First-principles data

## NiZn2In (#63)
DFT (r2SCAN) results
44 component of the elastic stiffness tensor in Voigt notation: 28.7 GPa
55 component of the elastic stiffness tensor in Voigt notation: 42.7 GPa
66 component of the elastic stiffness tensor in Voigt notation: 67.1 GPa

## HfTiSi (#189)
DFT (r2SCAN) results
11 component of the elastic stiffness tensor in Voigt notation: 286 GPa
12 component of the elastic stiffness tensor in Voigt notation: 75.8 GPa
13 component of the elastic stiffness tensor in Voigt notation: 109 GPa
33 component of the elastic stiffness tensor in Voigt notation: 207 GPa
44 component of the elastic stiffness tensor in Voigt notation: 119 GPa

## SrGa2As2O7 (#155)
DFT (r2SCAN) results
11 component of the elastic stiffness tensor in Voigt notation: 129 GPa
12 component of the elastic stiffness tensor in Voigt notation: 70.4 GPa
13 component of the elastic stiffness tensor in Voigt notation: 35.4 GPa
33 component of the elastic stiffness tensor in Voigt notation: 94.1 GPa
44 component of the elastic stiffness tensor in Voigt notation: 13.2 GPa
14 component of the elastic stiffness tensor in Voigt notation: 6.5 GPa

## SrIrIn6 (Pmma)
DFT (r2SCAN) results
11 component of the elastic stiffness tensor in Voigt notation: 91.7 GPa
12 component of the elastic stiffness tensor in Voigt notation: 45.4 GPa
13 component of the elastic stiffness tensor in Voigt notation: 43.0 GPa
22 component of the elastic stiffness tensor in Voigt notation: 95.8 GPa
23 component of the elastic stiffness tensor in Voigt notation: 40.0 GPa
33 component of the elastic stiffness tensor in Voigt notation: 110 GPa

## ZrNiRhPt (#47)
DFT (r2SCAN) results
44 component of the elastic stiffness tensor in Voigt notation: 142 GPa
55 component of the elastic stiffness tensor in Voigt notation: 125 GPa
66 component of the elastic stiffness tensor in Voigt notation: 122 GPa

## LaFeSiN (#129)
DFT (r2SCAN) results
11 component of the elastic stiffness tensor in Voigt notation: 188 GPa
12 component of the elastic stiffness tensor in Voigt notation: 116 GPa
13 component of the elastic stiffness tensor in Voigt notation: 87.5 GPa
33 component of the elastic stiffness tensor in Voigt notation: 287 GPa
44 component of the elastic stiffness tensor in Voigt notation: 76.3 GPa
66 component of the elastic stiffness tensor in Voigt notation: 84.5 GPa

## Ir3Te2Se4 (#12)
DFT (r2SCAN) results
11 component of the elastic stiffness tensor in Voigt notation: 241 GPa
12 component of the elastic stiffness tensor in Voigt notation: 78.6 GPa
13 component of the elastic stiffness tensor in Voigt notation: 86.7 GPa
22 component of the elastic stiffness tensor in Voigt notation: 218 GPa
23 component of the elastic stiffness tensor in Voigt notation: 70.2 GPa
33 component of the elastic stiffness tensor in Voigt notation: 121 GPa

## YZr (Pbcm)
DFT (r2SCAN) results
11 component of the elastic stiffness tensor in Voigt notation: 57.4 GPa
12 component of the elastic stiffness tensor in Voigt notation: 39.5 GPa
13 component of the elastic stiffness tensor in Voigt notation: 41.5 GPa
22 component of the elastic stiffness tensor in Voigt notation: 105 GPa
23 component of the elastic stiffness tensor in Voigt notation: 36.8 GPa
33 component of the elastic stiffness tensor in Voigt notation: 112 GPa

## BaPtInSn2 (#44)
DFT (r2SCAN) results
11 component of the elastic stiffness tensor in Voigt notation: 95.5 GPa
12 component of the elastic stiffness tensor in Voigt notation: 44.6 GPa
13 component of the elastic stiffness tensor in Voigt notation: 49.3 GPa
22 component of the elastic stiffness tensor in Voigt notation: 95.0 GPa
23 component of the elastic stiffness tensor in Voigt notation: 52.2 GPa
33 component of the elastic stiffness tensor in Voigt notation: 101 GPa

## Zr2IrAl (#11)
DFT (r2SCAN) results
11 component of the elastic stiffness tensor in Voigt notation: 235 GPa
12 component of the elastic stiffness tensor in Voigt notation: 88.6 GPa
13 component of the elastic stiffness tensor in Voigt notation: 102 GPa
22 component of the elastic stiffness tensor in Voigt notation: 217 GPa
23 component of the elastic stiffness tensor in Voigt notation: 136 GPa
33 component of the elastic stiffness tensor in Voigt notation: 127 GPa

## Ag6Mo10O33 (#2)
DFT (r2SCAN) results
44 component of the elastic stiffness tensor in Voigt notation: 9.1 GPa
55 component of the elastic stiffness tensor in Voigt notation: 17.2 GPa
66 component of the elastic stiffness tensor in Voigt notation: 15.2 GPa
14 component of the elastic stiffness tensor in Voigt notation: 1.4 GPa
15 component of the elastic stiffness tensor in Voigt notation: 4.2 GPa
16 component of the elastic stiffness tensor in Voigt notation: 4.1 GPa

## Y2Ni4CuAs3 (#115)
DFT (r2SCAN) results
11 component of the elastic stiffness tensor in Voigt notation: 220 GPa
12 component of the elastic stiffness tensor in Voigt notation: 70.7 GPa
13 component of the elastic stiffness tensor in Voigt notation: 122 GPa
33 component of the elastic stiffness tensor in Voigt notation: 196 GPa
44 component of the elastic stiffness tensor in Voigt notation: 58.1 GPa
66 component of the elastic stiffness tensor in Voigt notation: 36.3 GPa

## tripotassium hydrogen diselenate (#15)
DFT (r2SCAN) results
11 component of the elastic stiffness tensor in Voigt notation: 47.8 GPa
12 component of the elastic stiffness tensor in Voigt notation: 12.6 GPa
13 component of the elastic stiffness tensor in Voigt notation: 17.2 GPa
22 component of the elastic stiffness tensor in Voigt notation: 40.8 GPa
23 component of the elastic stiffness tensor in Voigt notation: 21.5 GPa
33 component of the elastic stiffness tensor in Voigt notation: 47.7 GPa

## ScCoB4 (#55)
DFT (r2SCAN) results
44 component of the elastic stiffness tensor in Voigt notation: 147 GPa
55 component of the elastic stiffness tensor in Voigt notation: 157 GPa
66 component of the elastic stiffness tensor in Voigt notation: 243 GPa

## K2CeBr2Cl4 (#12)
r2SCAN+rVV10 results
44 component of the elastic stiffness tensor in Voigt notation: 2.4 GPa
55 component of the elastic stiffness tensor in Voigt notation: 4.5 GPa
66 component of the elastic stiffness tensor in Voigt notation: 4.3 GPa
15 component of the elastic stiffness tensor in Voigt notation: -1.5 GPa
25 component of the elastic stiffness tensor in Voigt notation: -0.5 GPa
35 component of the elastic stiffness tensor in Voigt notation: 1.6 GPa

## La3Si2O7Cl3 (#4)
DFT (r2SCAN) results
44 component of the elastic stiffness tensor in Voigt notation: 47.0 GPa
55 component of the elastic stiffness tensor in Voigt notation: 48.2 GPa
66 component of the elastic stiffness tensor in Voigt notation: 40.5 GPa
15 component of the elastic stiffness tensor in Voigt notation: 2.5 GPa
25 component of the elastic stiffness tensor in Voigt notation: -3.4 GPa
35 component of the elastic stiffness tensor in Voigt notation: -1.3 GPa